Computed values

clean GaN(10-10) surface, C atom (bonded to H and 2 C; C-C 1.38 to 1.41 Å) of intact adsorbed Pt(MeCp)Me3, coverage 1.01 per nm² / PBEsol ΔSCF on r2SCAN+rVV10 geometries (remark: not checked against measurements; partly dissociated, with a bond stretched by over 18%; at best metastable, as a reacted form is lower) / core-level C 1s binding-energy shift (relative to C bonded to H, 2 C and Pt in gaseous Pt(MeCp)Me3, 1.42, 1.43 and 2.33 Å from its heavy neighbours) -1.04 eV
zincite (OZn), nearest-neighbor Ag_Zn–v_Zn pair, charge +1, spin 1, about C1 symmetry, nucleus: Ag with 4 O at 1.89 to 2.25 Å, part of the defect, 4.67 Å from the atom with the most spin / HSE06 (remark: transition-metal guests' couplings missed their lab check; the ground state is unsure) / smallest-magnitude principal value of the ¹⁰⁷Ag hyperfine tensor 3.20 MHz / ¹⁰⁷Ag HFC tensor eigenvalue with the second-largest absolute value -11.3 MHz / principal ¹⁰⁷Ag hyperfine coupling constant of largest magnitude 16.2 MHz / A_iso,cp(¹⁰⁷Ag) 0.20 MHz
Ru in P6_3/mmc, substitutional-interstitial W-C pair (W on the Ru site), 96-site supercell / RPBE on rescaled r2SCAN geometries (remark: not checked against measurements; may not be converged with the k-mesh; only an order of magnitude, with no vibrational entropy) / common logarithm of the equilibrium pair formation constant at 100 °C (pairs over the product of unbound solutes, each normalised per host atom, at infinite dilution) 2.6 / common logarithm of the equilibrium pair formation constant at 400 °C (pairs over the product of unbound solutes, each normalised per host atom, at infinite dilution) 1.9
amorphous In-Ga-Zn oxide (In:Ga:Zn = 5:1:3), O atom (bonded to 1 In, 1 Ga and 1 Zn; 2.87 Å from the defect) at an O vacancy holding one H (charge +1; as H on metal; the missing O was bonded to 4 In; nearest metals In at 2.0 Å, In at 2.0 Å, In at 2.3 Å, In at 3.6 Å and In at 3.6 Å) / LAK on r2SCAN geometries (remark: such values missed their lab check; a learned potential made the glass) / nuclear quadrupole coupling constant C_Q of ¹⁷O -4.71 MHz
cubic AsGa, nearest-neighbor Be_Ga–v_Ga pair, net spin 0 μB at charge 0 and 1 μB at charge -1, in a metastable form at charge -1 / r2SCAN (remark: the same atoms are lower as another defect; the spin is unsure; may be a broken-symmetry spin state; this method missed its lab check) / transition level ε(0/-1) measured from the VBM 0.20 eV / transition level ε(0/-1) measured down from the CBM 0.76 eV
O diffusion in the Σ9 symmetric tilt grain boundary of fcc Cu with (221) boundary plane and [1-10] tilt axis / RPBE (remark: the same calculation in r2SCAN missed its lab check) / oxygen interstitial migration energy in the [1-10] direction 0.09 eV / oxygen interstitial migration energy in the [11-4] direction 0.81 eV
IrSi in Pnma, Be impurity, rich limits set by the pure elements or spontaneous vacancies, ignoring other compounds / RPBE on r2SCAN geometries (remark: not checked against measurements) / Ir-rich equilibrium activation enthalpy of interstitial diffusion, with its most stable site as the zero of energy 1.64 eV / Si-rich equilibrium activation enthalpy of interstitial diffusion, with its most stable site as the zero of energy 1.83 eV
2H-AlN, Ir_Al defect, charge -1, 3 unpaired electrons / HSE06 / distance between Ir and its nearest N neighbour 2.10 angstrom / spring constant for stretching between iridium and the closest nitrogen atom 7.3 eV/Å² / 2nd to 4th shortest Ir–N interatomic distance 2.13 angstrom / k_stretch(Ir–N) for the 2nd–4th closest N atoms to Ir 7.3 eV/Å²
MoP in P-6m2, vacancy-assisted Y migration, on Mo's site, paired with a vacancy of Mo / optB86b-vdW on r2SCAN geometries (remark: not checked against measurements; a structure wasn't relaxed in its final electronic state; activation energies built on it missed their lab check) / migration energy in the (001) plane 3.96 eV / upper-bound activation energy for migration in three dimensions 5.46 eV / highest transition-state energy among the impurity hops, referenced to the ground-state impurity–vacancy complex 1.99 eV
interstitial Cs in amorphous Si2N2O, Fermi level at mid-gap / PBEsol on r2SCAN geometries (remark: not checked against measurements; a learned potential made the glass; the guest binds to a flaw of the glass in some cells) / energetically favored charge state 1 e
bare Pt(111), surface Pt atom (bonded to 9 Pt, and to O of the adsorbate; level with the adsorbate-free surface's top heavy atom) beside intact adsorbed EtOH, coverage 0.94 per nm² / r2SCAN on r2SCAN+rVV10 geometries / net Bader charge of the platinum atom in the ground state 0.10 e / q_Bader(Pt) with the core hole (hole charge included) 0.13 e
unpassivated monoclinic HfO2(-111) surface, reaction CCTBA → CO* + C11H10Co2O5* (dissociative adsorption), 1.31 nm² cell / transition-state theory on r2SCAN+rVV10 (remark: this method missed its lab check on barriers; a higher saddle may lie on the way; a lower path may exist; a more strongly bound state lies off this path) / log10 k_ads→TS (k in s⁻¹) at 100 °C -17.0 / log10 k_ads→TS (k in s⁻¹) at 200 °C -10.4 / log10 k_ads→TS (k in s⁻¹) at 300 °C -6.2 / log10 k_ads→TS (k in s⁻¹) at 400 °C -3.2
diamond cubic Si in Fd-3m, nearest-neighbor Se_Si–Te_Si pair, in its lowest form at each charge / HSE06 / ΔE^f (q = 0, hydrostatic, ΔV/V0 = -1.5%) 139 meV / ΔE^f (q = 0, hydrostatic, ΔV/V0 = +1.5%) -139 meV / E_f(ε) − E_f(0) for charge state q = 0, biaxial strain ε = -2% in the (001) plane, most favorable orientation 110 meV / strain-induced shift in formation energy for the lowest-energy defect orientation, uniaxial stress along [110], -1% strain, q = 0 22 meV / strain-induced shift in formation energy for the lowest-energy defect orientation, uniaxial stress along [110], +1% strain, q = 0 -73 meV
interstitial Li in amorphous Ta50N32O18, relaxed from the largest voids, mean over sites / r2SCAN (remark: a learned potential made the glass) / net Bader charge on Li in the relaxed resting position 0.89 e / Bader volume of Li at rest 3.1 Å³ / magnetic moment of Li at rest 0 Bohr magnetons / nearest-neighbor distance of Li in the relaxed structure 1.88 angstrom
gamma-InSe, Ag_i defect, with the pure elements as reservoirs / rev-vdW-DF2 with HSE06 band edges (remark: a lower state may be missing; not checked against measurements) / defect formation energy E^f for a mid-gap Fermi level 0.87 eV / stable charge state q at midgap EF 1 e
O-vacancy defect near the Al2O3–4H-SiC(0001) interface, 0.8 Å into the amorphous Al2O3 from interface 1, the Si face, (0001), of 4H-SiC against Al2O3 / HISS (remark: one site in one model; a metastable level in HSE06; a lower structure may be missing; the same calculation in HSE06 missed its lab check) / Et − Ev (+2/+1), 4H-SiC 1.58 eV
interstitial H in a non-crystalline In-Ga-Zn mixed oxide (In:Ga:Zn = 10:1:1 by moles of metal), mean over samples / HISS + transition-state theory with r2SCAN prefactors (remark: a learned potential made the glass; the activation energy is too high, to judge by measurements) / log₁₀(D / cm² s⁻¹) in charge state +1 at 100 °C -21.4 / log₁₀(D / cm² s⁻¹) in charge state +1 at 200 °C -17.1 / log₁₀(D / cm² s⁻¹) in charge state +1 at 300 °C -14.3 / log₁₀(D / cm² s⁻¹) in charge state +1 at 400 °C -12.3
C2H4* on Al/Cu-terminated η2-CuAl(001), Miller indices in the b < c < a setting / optB88-vdW//rev-vdW-DF2 (remark: the same calculation in rev-vdW-DF2 missed its lab check) / energy of adsorption (negative = exothermic) -1.48 eV / ΔEf [CH4(g)/H2(g) reference] 0.84 eV
a Ga vacancy near the interface of SiO2 on the polar faces of GaN, 1.2 Å into the GaN from interface 2, the N face, (000-1), of GaN against SiO2, at a site bonded to 4 N / TASK (remark: one site in one model; a metastable level in HSE06; the defect moves or rebonds away from this site; includes a wider rearrangement of the stack; not converged with the cell's size; the same calculation in HSE06 missed its lab check) / Fermi level position above the GaN VBM where the stable charge state changes between 0 and -1 2.14 eV / Fermi level position above the GaN VBM where the stable charge state changes between 0 and -2 1.73 eV
aqueous oxidation of the Ge-Si bond of GeH2-Si on an edge of a ten-atom cage cut from silicon and capped with H, as on a (100) face, with Si elsewhere (a cluster model of SiGe) by H2O2, 3 further explicit waters, etchant at 1 mol/L, an alternative to the lowest path found, one-step oxidation / ωB97M-V/SMD//B3LYP-D4 (remark: this method missed its lab check; ωB97M-V's barriers for Ge and SiGe are far above those from measured etch rates) / largest free energy barrier at 25 °C measured from the reactants or any preceding minimum 148.9 kJ mol⁻¹
the gas-phase dissociation YCl2(OSiMe3) → YCl2 + OSiMe3 / PBE0-D3(BJ)//ωB97X-D3(BJ) (remark: not checked against measurements) / bond dissociation energy D_0 5.63 eV
reaction Si3H8* → SiH3SiHSiH3* + H* on Si-terminated tetragonal MoSi2(112) precovered with 3.6 (Cp) per nm², 1.65 nm² cell / r2SCAN+rVV10//rev-vdW-DF2 (remark: not checked against measurements; the layer rearranges into a higher form than its reference, and a lower one may exist; the search may have missed a lower arrangement of the layer) / energy of reaction with all species adsorbed separately 0.25 eV
hydroxylated α-Al2O3(0001) surface bearing 15.3 bridging OH per nm², reaction O-H* + SiMeCl3 → O-SiMeCl2* + HCl (first ligand exchange), 1.37 nm² cell / r2SCAN+rVV10 (remark: this method missed its lab check on barriers) / ΔE‡ relative to the adsorbed reactants 1.05 eV / transition state energy ETS referenced to the non-interacting reactants 0.53 eV / overall activation energy (maximum energy increase from any state to any later state, including desorption) 1.05 eV
reaction Mo((CH3)3CN)2(N(CH3)2)2* → Mo(CH3C(CH2)(CH3)N)((CH3)3CN)(N(CH3)2)2* + H* on Si-terminated Mo5Si3(110) / harmonic transition-state theory on rev-vdW-DF2 (remark: this method missed its lab check on barriers; the barrier may be too low, as DFT didn't follow the whole path) / log10(kf/s⁻¹) at 200 °C 2.3 / log10(kf/s⁻¹) at 300 °C 4.1 / log10(kf/s⁻¹) at 400 °C 5.3 / log₁₀(k_−1/s⁻¹), reverse step, per site with θ = 1 for each reacting adsorbate, T = 300 °C 2.1 / log10 of the reaction probability per incident gas molecule at 300 °C -0.2